crystal; case; method; remark; built-in bias from the top-minus-bottom electron barrier difference at zero electric displacement [V]
wurtzite-phase Al0.67Sc0.33N(0001) layer between two molybdenum (110) contacts held at the same potential; 8 cation planes thick, ordered alloy with zigzag chains of the rarer cation, bcc Mo strained to fit the film, abrupt single-domain model, with Al in place of the metal of the electrode's first plane at its top interface; RPBE on r2SCAN+rVV10 geometries; "not checked against measurements; an electrode reconstructed; such voltages were far off in lab checks, mostly with the wrong sign"; -0.19
a shorted capacitor of polar (Pca21) ZrO2 (001) between Ti-ended TiN(111) electrodes; 8 cation planes thick, rock-salt TiN strained to fit the film, abrupt single-domain model, polarization counted from cubic fluorite, with 1/2 O removed and 1/2 F added for each outermost cation at its top interface; LDA on r2SCAN+rVV10 geometries; "not checked against measurements; a band edge is near the Fermi level in r2SCAN+rVV10, so carriers may spill into the film; electrons in the film probably pin an interface's barrier; such voltages were far off in lab checks, mostly with the wrong sign"; 0.12
short-circuited W(110)/Hf0.5Zr0.5O2(001)/W(110) capacitor with a polar Pca2_1 film; 8 cation monolayers, ordered alloy, bcc W epitaxially strained to the film, abrupt interfaces, single domain, cubic fluorite reference for P, F added at the top interface (added atoms per outermost cation = 1/2); r2SCAN+rVV10; "not checked against measurements; such voltages were far off in lab checks, mostly with the wrong sign"; -0.04
a shorted capacitor of polar (Pca21) Hf0.5Zr0.5O2 (111) between Ir(111) electrodes; 6 cation planes thick, ordered alloy, fcc Ir strained to fit the film, abrupt single-domain model, polarization counted from cubic fluorite, with 1/2 O removed and 1/2 F added for each outermost cation at its top interface; r2SCAN+rVV10; "not checked against measurements; such voltages were far off in lab checks, mostly with the wrong sign"; -0.21
short-circuited Pt(111)/Hf0.5Zr0.5O2(111)/Pt(111) capacitor with the film in the ferroelectric Pca2_1 phase; 6 cation planes thick, ordered alloy, fcc Pt strained to fit the film, abrupt single-domain model, polarization counted from cubic fluorite, with 1/2 O added for each outermost cation at its top interface; RPBE on r2SCAN+rVV10 geometries; "not checked against measurements; an electrode reconstructed; such voltages were far off in lab checks, mostly with the wrong sign"; 0.75
short-circuited Mo(110)/Hf0.5Zr0.5O2(001)/Mo(110) capacitor with a polar Pca2_1 film; 8 cation planes thick, ordered alloy, bcc Mo strained to fit the film, abrupt single-domain model, polarization counted from cubic fluorite, with Mo in place of all the outermost cations and 1 O added for each outermost cation at its top interface; PBEsol on r2SCAN+rVV10 geometries; "not checked against measurements; sensitive to spin; such voltages were far off in lab checks, mostly with the wrong sign"; 0.96
a shorted capacitor of tetragonal (P4mm) PbZr0.5Ti0.5O3 (001) between Rh-ended RhAl(001) electrodes; 16 cation planes thick, ending in (Zr,Ti)O2 below and PbO above, ordered alloy, CsCl-type RhAl strained to fit the film, abrupt single-domain model; LDA on r2SCAN+rVV10 geometries; "not checked against measurements; the electrode is strained by up to 5.2%; a band edge is near the Fermi level in r2SCAN+rVV10, so carriers may spill into the film; such voltages were far off in lab checks, mostly with the wrong sign"; 0.60
a shorted capacitor of wurtzite AlN (0001) between Ru(0001) electrodes; 8 cation planes thick, hcp Ru strained to fit the film, abrupt single-domain model, with 2/3 N added for each outermost cation at its top interface; r2SCAN+rVV10; "not checked against measurements; such voltages were far off in lab checks, mostly with the wrong sign"; -0.69
orthorhombic (Pca2_1) Hf0.5Zr0.5O2(001) ferroelectric capacitor with N-terminated TiN(111) electrodes at zero bias; 8 cation planes thick, ordered alloy, rock-salt TiN strained to fit the film, abrupt single-domain model, polarization counted from cubic fluorite, with 1 O added for each outermost cation at its top interface; TASK on r2SCAN+rVV10 geometries; "not checked against measurements; an electrode reconstructed; sensitive to spin; such voltages were far off in lab checks, mostly with the wrong sign"; -0.21
short-circuited W(110)/ZrO2(001)/W(110) capacitor with a polar Pca2_1 film; 8 cation planes thick, bcc W strained to fit the film, abrupt single-domain model, polarization counted from cubic fluorite, with 1/2 O removed for each outermost cation at its top interface; r2SCAN+rVV10; "not checked against measurements; such voltages were far off in lab checks, mostly with the wrong sign"; -0.34
shorted capacitor of polar (Pca21) Hf0.5Zr0.5O2 (001) on Ti-ended TiN(111) and under Al(111); 8 cation planes thick, ordered alloy, rock-salt TiN and fcc Al strained to fit the film, abrupt single-domain model, polarization counted from cubic fluorite; PBEsol on r2SCAN+rVV10 geometries; "not checked against measurements; the top electrode is strained by up to 6.9%; an electrode reconstructed; such voltages were far off in lab checks, mostly with the wrong sign"; 0.74
shorted thin-film capacitor of wurtzite-structured AlN(0001) with Ti-terminated TiN(111) as top and bottom electrodes; 8 cation planes thick, rock-salt TiN strained to fit the film, abrupt single-domain model, with 1 N added for each outermost cation at its top interface; RPBE on r2SCAN+rVV10 geometries; "not checked against measurements; an electrode reconstructed; such voltages were far off in lab checks, mostly with the wrong sign"; 0.99
RuAl(110)/FE-Hf0.5Zr0.5O2(001) (Pca2_1)/RuAl(110) junction at zero bias (short circuit); 8 cation planes thick, ordered alloy, CsCl-type RuAl strained to fit the film, abrupt single-domain model, polarization counted from cubic fluorite, with 1/2 O removed for each outermost cation at its top interface; RPBE on r2SCAN+rVV10 geometries; "not checked against measurements; such voltages were far off in lab checks, mostly with the wrong sign"; -0.18
metal-ferroelectric-metal stack of (001)-oriented Pca2_1 Hf0.5Zr0.5O2 and Si-terminated CoSi2(001) at zero bias; 8 cation planes thick, ordered alloy, fluorite-type CoSi2 strained to fit the film, abrupt single-domain model, polarization counted from cubic fluorite, with 1/2 N added for each outermost cation at its top interface; r2SCAN+rVV10; "not checked against measurements; the electrode is strained by up to 5.1%; such voltages were far off in lab checks, mostly with the wrong sign"; -0.41
orthorhombic (Pca2_1) Hf0.5Zr0.5O2(001) ferroelectric capacitor with Ta-terminated TaN(111) electrodes at zero bias; 8 cation planes thick, ordered alloy, rock-salt TaN strained to fit the film, abrupt single-domain model, polarization counted from cubic fluorite, with 1/2 F added for each outermost cation at its top interface; TASK on r2SCAN+rVV10 geometries; "not checked against measurements; an electrode reconstructed; such voltages were far off in lab checks, mostly with the wrong sign"; -0.42
a shorted capacitor of tetragonal (P4mm) KNbO3 (001) between Ru-ended RuAl(001) electrodes; 16 cation planes thick, ending in NbO2 below and KO above, CsCl-type RuAl strained to fit the film, abrupt single-domain model; PBEsol on r2SCAN+rVV10 geometries; "not checked against measurements; the electrode is strained by up to 5.8%; sensitive to the k-mesh; carriers spilled into the film in r2SCAN+rVV10, so barriers and fields reflect a pinned band edge, not the interface; such voltages were far off in lab checks, mostly with the wrong sign"; -0.15
wurtzite-phase Al0.67Sc0.33N(0001) layer between two tungsten (110) contacts held at the same potential; 8 cation planes thick, ordered alloy with zigzag chains of the rarer cation, bcc W strained to fit the film, abrupt single-domain model, with 2/3 N added for each outermost cation at its top interface; PBEsol on r2SCAN+rVV10 geometries; "not checked against measurements; an electrode reconstructed; such voltages were far off in lab checks, mostly with the wrong sign"; 0.70